Computed values

CsLiPr2S4 (cesium lithium praseodymium sulfide) (Cmcm) by r²SCAN+rVV10 shifted to the HSE06 gap (remark: 4f levels left out) => calculated onset above band gap 0.44 eV, onset of direct absorption at 10 per μm 3.46 eV, direct absorption at 589 nm 0.00 per μm, efficiency of an ideal solar cell 0.5 μm thick by direct absorption 3.7 %
Gd2SbI2 (P-3m1) by r²SCAN+rVV10 => mean Bader charge (Gd) 1.61 e, mean Bader charge (Sb) -1.79 e, mean Bader charge (I) -0.71 e
Ba5RhI5 (barium rhodium iodide) (C2/m) by r²SCAN+rVV10 => plasma frequency 0.44 eV, rms Fermi velocity 1.25 ×10⁵ m/s, resistivity times mean free path 344 ×10⁻¹⁶ Ω m², lowest plasma frequency 0.38 eV, highest plasma frequency 0.50 eV, resistivity times mean free path along best axis 261 ×10⁻¹⁶ Ω m²
Ir2RhCo2Ca2B4 (Fmmm) by r²SCAN => bulk modulus 182 GPa